Computed values

[HSE06 on r²SCAN geometries] amorphous InGaZnO4, O atom (bonded to 1 In, 1 Ga and 1 Zn; 3.37 Å from the defect) at interstitial H (charge +1; as a hydroxyl; nearest metals In at 2.3 Å, Ga at 2.4 Å, In at 2.5 Å, Ga at 2.6 Å and Ga at 2.9 Å) (remark: such values missed their lab check; a learned potential made the glass): quadrupole coupling C_Q of ¹⁷O = -3.18 MHz